First-principles data

formula & symmetry & system & functional & result \\
\hline
FeCoB & Fmmm & (110) surface, 3.5 Å film & PBEsol & γ$_{surf}$ 2.9 J/m2 \\
Ta3SeS5 & - & sheet & PBEsol & DOS within ~0.4 eV of E$_F$ 0.433 states/eV per atom \\
monoclinic Cs$_2$LiGaH$_4$F$_2$ & C2/m & - & PBEsol & a-axis lattice constant 10.62 Å; lattice parameter b 6.020 Å; c-axis length 4.957 Å \\
(100) monoclinic HfSnS$_4$ surface & P2$_1$ & 18.6 Å thick layer & RPBE & ionization energy 6.3 eV \\
(110) beta-PtI$_2$ surface & - & 10.3 Å thick layer & HSE06@PBE & ionization energy 5.7 eV \\
hexagonal LiPt$_2$Sn & P6$_3$/mmc & - & SevenNet-0 (machine-learned potential) & ΔH$_f$ -0.5 eV per atom \\
Cu2CoSnS4 & I-42m & Cr substituting for Co, 1 in 4 & r2SCAN & substitution energy 0.0 eV \\
(010) orthorhombic W$_2$Ag surface & Fmmm & 8.9 Å thick layer & EAM (force field) & γ$_{surf}$ 1.9 J/m2 \\